[r2SCAN meta-GGA] K1 Na1 O3 V1 (No. 15): maximum atom-resolved spin moment = 1.010 Bohr magnetons